r²SCAN+SOC predicts that YGaGe (P6_3/mmc, No. 194) has a density of states within about 0.2 eV of the Fermi level of 0.279 states/eV per atom.
HSE06+D3(BJ) predicts that NbW3S4Se4 (P-6m2) (-3% biaxial strain in the (0001) plane) has a density of states within about 0.4 eV of the Fermi level of 0.202 states/eV per atom.
r2SCAN predicts that cadmium orthogermanate (Cd2GeO4) (I-42d, No. 122) has a bulk modulus of 84 GPa.
r²SCANh gives MgGeZnSe3 (P3m1, No. 156) (at 1 GPa) a calculated smallest direct gap of 1.792 eV.